First-principles data

| Formula | Symmetry | Case | Theory | Remark | Result |
|---|---|---|---|---|---|
| cobalt ferrite (CoFe2O4) | Fd-3m | Ni_Fe defect, 12.5% Ni | GGA-PBE | doubtful | lattice parameter along the a axis 8.152 Å; avg. dopant–NN distance (6 neighbors) 2.010 Å; lattice volume change on a per-atom basis 0.551 % |
| antiperovskite Sr3SnO | Pm-3m | Bi substituting for Sn, 1 in 7 | LDA | doubtful: it includes the strain energy of another functional's geometry | substitution energy E_sub -0.15 eV |
| Cs2AgInBr5Cl | I4mm | - | GGA-PBEsol | - | ρ 4.829 g/cm3; average distance from each atom to its closest neighbor 2.881 Å; lattice parameter along the a axis 7.713 Å; c 10.68 Å; mean Br–neighbor distance (2 nearest neighbors) 2.731 Å; mean Cl–neighbor distance (2 nearest neighbors) 2.598 Å |
| ordered CoSi0.25Ge0.75 | Cm | - | SevenNet-l3i5 (machine-learned potential) | - | Voigt–Reuss–Hill shear modulus 64.52 GPa; Hill-averaged Young's modulus 170.2 GPa |
| BaBi2Cl8 | C2/m | - | AM05 | - | volume per atom 26.3 Å³/atom |
| ordered NbS1.5Se0.5 | P3m1 | neutral V_Se defect (site 2 of 2), 36-atom cell, from the pure elements | r2SCAN+D3(BJ) | - | defect formation energy 2.14 eV |
| Li4Mg4As3P | P-43m | - | MACE-MPA-0 (machine-learned potential) | - | incompressibility 56 GPa |
| strontium telluride (SrTe) | - | (110) surface slab, about 9 Å thick, with Pb for the outermost Sr | GGA-PBEsol | - | electron affinity χ 4.32 eV |
| zirconium carbosulfide MAX phase | - | (11-20)-oriented surface, 8.5 Å film | r²SCAN | - | mean density of states in a window of roughly ±0.2 eV centred on E_F 0.454 states/eV per atom |
| ordered W0.5Mo0.5Se2 | Pmmn | ultrathin sheet, 2 layers | r2SCAN+D3(BJ) | - | electron affinity χ 3.88 eV |
| Sc3InGa2N6 | P3m1 | S substituting for N (site 5 of 6), 1 in 24 | r²SCAN | - | lattice parameter along the a axis 3.172 Å; c 15.39 Å; avg. dopant–NN distance (6 neighbors) 2.388 Å; lattice volume change on a per-atom basis 2.422 % |
| ordered Al0.5In0.5 | R-3m | Ga_In defect, 1 in 16 | rSCAN | doubtful: it includes the strain energy of another functional's geometry | substitution energy E_sub -0.14 eV |
| ordered Ga0.5Al0.5N | R-3m | (11-20)-oriented surface, 5.9 Å film | LDA | doubtful: it includes the strain energy of another functional's geometry | surface energy γ 2.51 J m⁻² |
| Ga6PN5 | P31m | - | GGA-PBE | - | ρ 5.518 g/cm3; average distance from each atom to its closest neighbor 2.006 Å; lattice parameter along the a axis 5.768 Å; c 5.425 Å; mean P–neighbor distance (4 nearest neighbors) 2.295 Å; mean N–neighbor distance (4 nearest neighbors) 1.995 Å |
| ordered Sn0.5Ge0.5Te | R3m | - | SevenNet-l3i5 (machine-learned potential) | - | ΔE_f -0.19 eV per atom |
| CoNi2Si6 | Fmmm | - | r²SCAN | - | lattice parameter along the a axis 5.333 Å; lattice parameter b 5.337 Å; c 16.06 Å; ρ 5.011 g/cm3; average distance from each atom to its closest neighbor 2.300 Å; mean Co–neighbor distance (8 nearest neighbors) 2.295 Å |
| TiPtSi2 | - | (010) surface slab, about 9 Å thick (on the ordered crystal's own axes) | GGA-PBEsol | - | vacuum work function 4.83 eV |
| In2Ga2AsSc3N8 | Pm | - | GGA-PBEsol | doubtful: the cell and its end members may not have kept one structure | mixing energy relative to In2Ga3Sc3N8 and In2As3Sc3N8 in the Pm structure 35.48 meV atom⁻¹ |
| K2H4PN | Pm | - | r²SCAN | - | ΔE_f -0.37 eV per atom |
| L12 Fe3Ni | - | - | GGA-PBE | - | magnetic moment 1.71 μ_B/atom |
| ordered FeGe0.5Si0.5 | P2_1 | (001)-oriented surface, 4.6 Å film | GGA-PBE | - | magnetic moment 0.96 μ_B/atom |
| Ga2Cu | - | (110) surface slab, about 10 Å thick, with In for the outermost Ga | GGA-PBEsol | - | mean density of states in a window of roughly ±0.2 eV centred on E_F 0.345 states/eV per atom |
| α-copper gallium oxide | - | (11-20)-oriented surface, 7.4 Å film | optB88-vdW | doubtful: it includes the strain energy of another functional's geometry | surface energy γ 1.23 J m⁻² |
| Ta2WVP4 | P3m1 | - | GGA-PBEsol | - | mean density of states in a window of roughly ±0.4 eV centred on E_F 0.315 states/eV per atom |